r2SCAN+rVV10 predicts that Nb$_2$PS$_{10}$ (space group P2$_1$2$_1$2) has an energy cost of exfoliation per unit area (ΔE$_{exf}$) of 13.8 meV/Å^2, an energy of exfoliation of 48 meV per atom, a single-layer ionization energy (IE) of 5.36 eV and a χ (monolayer) of 3.41 eV.
r2SCAN+rVV10 gives HfTaSe$_4$ (space group P2/m) an energy cost of exfoliation per unit area (ΔE$_{exf}$) of 19.6 meV/Å^2, an energy of exfoliation of 74 meV per atom, an exfoliation energy for a more favorable stacking order of 21.6 meV/Å^2, a Fermi-level DOS of the isolated layer of 0.33 per eV per atom and a single-layer work function Φ of 4.95 eV.
r2SCAN+rVV10 gives HgAs2S4 (space group C2/m) an energy cost of exfoliation per unit area (ΔE$_{exf}$) of 25.1 meV/Å^2, an energy of exfoliation of 96 meV per atom, a single-layer ionization energy (IE) of 5.56 eV and a χ (monolayer) of 3.74 eV.
r2SCAN+rVV10 gives RbTlZrS$_3$ (space group P2$_1$/m) an energy cost of exfoliation per unit area (ΔE$_{exf}$) of 25.1 meV/Å^2, an energy of exfoliation of 65 meV per atom and a single-layer ionization energy (IE) of 5.18 eV.